{"compound": "WZrSe4", "space_group": "Pmn21", "method": "rev-vdW-DF2", "formation energy [eV/atom]": -0.77}
{"compound": "TiMoN2", "space_group": "P3m1", "method": "PBEsol", "remark": "doubtful: it includes the strain energy of another functional's geometry", "formation energy [eV/atom]": -1.16}
{"compound": "In5AlSb6", "space_group": "P3m1", "method": "PBEsol", "formation energy [eV/atom]": -0.07}
{"compound": "ordered AlP0.8As0.2", "space_group": "R3m", "method": "PET-MAD-S 1.6+D3(BJ) (machine-learned potential)", "formation energy [eV/atom]": -0.69}
{"compound": "NiZn2O3", "space_group": "Cm", "method": "r2SCAN", "remark": "not the ground state; doubtful: it includes the strain energy of another functional's geometry", "formation energy [eV/atom]": -1.37}
{"compound": "osmium monosilicide", "space_group": "P63/mmc", "system": "starting from the NiAs-type structure", "method": "PBEsol", "formation energy [eV/atom]": -0.07, "measured": "OsSi (P213): formation enthalpy = -65.2 kJ/mol, or -0.338 eV/atom (298 K)"}
{"compound": "CSi11", "space_group": "C222", "method": "LDA", "remark": "doubtful: it includes the strain energy of another functional's geometry", "formation energy [eV/atom]": 0.44}
{"compound": "ordered TaS0.5Se1.5", "space_group": "Cm", "method": "PET-OMAD-S (machine-learned potential)", "remark": "doubtful: it includes the strain energy of another functional's geometry", "formation energy [eV/atom]": -0.90}